binary-encounter-Bethe (BEB) theory on G0W0 levels//ωB97X-D3(BJ) run on gaseous TeMe(NHtBu), name: (tert-butylamido)(methyl)tellurium (remark: not checked against measurements) finished: total electron impact ionisation cross-section at 50 eV = 22.8 Å², total electron impact ionisation cross-section at 70 eV = 23.5 Å², total electron impact ionisation cross-section at 100 eV = 22.4 Å², total electron impact ionisation cross-section at 200 eV = 17.2 Å², total electron impact ionisation cross-section at 500 eV = 9.84 Å², total electron impact ionisation cross-section at 1000 eV = 5.90 Å²
binary-encounter-Bethe (BEB) theory on G0W0 levels//ωB97X-D3(BJ) run on gaseous MoCpF2, name: (cyclopentadienyl)difluoromolybdenum (remark: not checked against measurements; a ground state's spin is unsure) finished: total electron impact ionisation cross-section at 50 eV = 17.2 Å², total electron impact ionisation cross-section at 70 eV = 18.6 Å², total electron impact ionisation cross-section at 100 eV = 18.6 Å², total electron impact ionisation cross-section at 200 eV = 15.4 Å², total electron impact ionisation cross-section at 500 eV = 9.40 Å², total electron impact ionisation cross-section at 1000 eV = 5.79 Å²
binary-encounter-Bethe (BEB) theory on G0W0 levels//ωB97X-D3(BJ) run on gaseous MoO2(Me-amd), name: (N,N'-dimethylacetamidinato)dioxomolybdenum (remark: not checked against measurements) finished: total electron impact ionisation cross-section at 50 eV = 21.2 Å², total electron impact ionisation cross-section at 70 eV = 22.9 Å², total electron impact ionisation cross-section at 100 eV = 22.8 Å², total electron impact ionisation cross-section at 200 eV = 18.6 Å², total electron impact ionisation cross-section at 500 eV = 11.2 Å², total electron impact ionisation cross-section at 1000 eV = 6.85 Å²
binary-encounter-Bethe (BEB) theory on G0W0 levels//ωB97X-D3(BJ) run on gaseous Hf(OtBu)2, name: bis(tert-butoxo)hafnium (remark: not checked against measurements) finished: total electron impact ionisation cross-section at 50 eV = 31.1 Å², total electron impact ionisation cross-section at 70 eV = 32.6 Å², total electron impact ionisation cross-section at 100 eV = 31.5 Å², total electron impact ionisation cross-section at 200 eV = 24.9 Å², total electron impact ionisation cross-section at 500 eV = 14.6 Å², total electron impact ionisation cross-section at 1000 eV = 8.84 Å²
binary-encounter-Bethe (BEB) theory on G0W0 levels//ωB97X-D3(BJ) run on gaseous AlMe(OH), name: hydroxo(methyl)aluminium (remark: not checked against measurements) finished: total electron impact ionisation cross-section at 50 eV = 8.34 Å², total electron impact ionisation cross-section at 70 eV = 8.64 Å², total electron impact ionisation cross-section at 100 eV = 8.28 Å², total electron impact ionisation cross-section at 200 eV = 6.45 Å², total electron impact ionisation cross-section at 500 eV = 3.74 Å², total electron impact ionisation cross-section at 1000 eV = 2.26 Å²
binary-encounter-Bethe (BEB) theory on G0W0 levels//ωB97X-D3(BJ) run on gaseous CH2Ph, name: benzyl radical (remark: not checked against measurements) finished: total electron impact ionisation cross-section at 50 eV = 16.2 Å², total electron impact ionisation cross-section at 70 eV = 17.0 Å², total electron impact ionisation cross-section at 100 eV = 16.4 Å², total electron impact ionisation cross-section at 200 eV = 12.8 Å², total electron impact ionisation cross-section at 500 eV = 7.46 Å², total electron impact ionisation cross-section at 1000 eV = 4.51 Å²
binary-encounter-Bethe (BEB) theory on G0W0 levels//ωB97X-D3(BJ) run on gaseous Hf(NMe2)3(OEt), name: tris(dimethylamido)(ethoxo)hafnium (remark: not checked against measurements) finished: total electron impact ionisation cross-section at 50 eV = 37.3 Å², total electron impact ionisation cross-section at 70 eV = 39.4 Å², total electron impact ionisation cross-section at 100 eV = 38.3 Å², total electron impact ionisation cross-section at 200 eV = 30.4 Å², total electron impact ionisation cross-section at 500 eV = 17.8 Å², total electron impact ionisation cross-section at 1000 eV = 10.8 Å²
binary-encounter-Bethe (BEB) theory on G0W0 levels//ωB97X-D3(BJ) run on gaseous Ir(EtCp)(C2H4), name: (ethylcyclopentadienyl)(ethylene)iridium (remark: not checked against measurements) finished: total electron impact ionisation cross-section at 50 eV = 31.4 Å², total electron impact ionisation cross-section at 70 eV = 32.6 Å², total electron impact ionisation cross-section at 100 eV = 31.3 Å², total electron impact ionisation cross-section at 200 eV = 24.5 Å², total electron impact ionisation cross-section at 500 eV = 14.2 Å², total electron impact ionisation cross-section at 1000 eV = 8.58 Å²